DFT results

## doubly ordered perovskite NaHoNiWO6
r2SCAN+U results
average Bader volume per Na atom: 7.8 Å³
average Bader volume per Ho atom: 12.3 Å³
average Bader volume per Ni atom: 8.8 Å³
average Bader volume per W atom: 8.6 Å³
average Bader volume per O atom: 12.5 Å³

## gold(III) phosphate (AuPO4) (C2/c, no. 15)
hybrid DFT (HSE06) results
calculated smallest direct band-gap energy E_g,dir: 3.56 eV
calculated band gap including spin-orbit coupling: 3.64 eV
calculated minimum vertical band gap in the presence of SOC: 3.64 eV

## CaPd3Sb (Imma, no. 74)
DFT (r2SCAN) results
shortest Pd–Sb distance: 2.60 Å
shortest Ca–Pd distance: 2.88 Å

## SbI2Br3Cl6 (C2/m, no. 12)
r2SCAN+rVV10 results
average Bader volume per Sb atom: 12.2 Å³
average Bader volume per I atom: 33.4 Å³
average Bader volume per Br atom: 35.0 Å³
average Bader volume per Cl atom: 32.3 Å³

## triuranium disilicide (U3Si2) (P4/mbm, no. 127)
DFT (r2SCAN) results
average Bader volume per U atom: 23.2 Å³
average Bader volume per Si atom: 19.9 Å³

## Ag2NiCl4 (Cmmm)
r2SCAN+U results
mean atoms-in-molecules (AIM) charge on Ag: 0.63 e
mean atoms-in-molecules (AIM) charge on Ni: 1.18 e
mean atoms-in-molecules (AIM) charge on Cl: -0.61 e

## Pd5Bi3 (Cmcm)
DFT (r2SCAN) results
reflectivity at 450 nm: 56 %
reflectivity at 550 nm: 58 %
reflectivity at 633 nm: 62 %
reflectivity at 650 nm: 63 %

## LiCu2BP2O8(OH)2 (P212121, no. 19)
r2SCAN+U results
heat of formation: -1.98 eV per atom

## Y10Ga3Si3 (P-62m, no. 189)
DFT (r2SCAN) results
heat of formation: -0.69 eV per atom

## LaAgPF (P4/nmm, no. 129)
DFT (r2SCAN) results
energy separation between the two highest valence bands: 0.00 eV

## Cs2InAs (Amm2, no. 38)
r2SCAN+rVV10 results
heat of formation: -0.48 eV per atom

## C10H20MoN2O2 (P-1)
r2SCAN+rVV10 results
V_zz at the Mo nucleus: 30.1 ×10²¹ V/m²
η_Q(Mo): 0.57
magnitude of e²qQ/h at the Mo site: 16.0 MHz
highest nuclear quadrupole resonance frequency of molybdenum: 4.54 MHz

## C21H12ClN3O (P-1, no. 2)
r2SCAN+rVV10 shifted to the HSE06 gap results
direct absorption onset at α = 1 μm⁻¹: 3.10 eV
calculated absorption onset energy minus bandgap: 0.04 eV
direct absorption onset at α = 10 μm⁻¹: 3.21 eV
direct absorption coefficient at 589 nm: 0.00 per μm
limiting efficiency of a 0.5-micrometre-thick solar cell based on the direct absorption spectrum: 3.3 %

## Rb3Co2PaO6 (C2/m)
r2SCAN+U results
net magnetization: 0.50 μ_B/atom

## ZrGa3 (I4/mmm, no. 139)
DFT (r2SCAN) results
ε_1 at 633 nm: 17
ε″(633 nm): 23

## Ta3Ru4Sn (Pmmm)
DFT (r2SCAN) results
shortest Ta–Ru distance: 2.72 Å
shortest Ru–Sn distance: 2.75 Å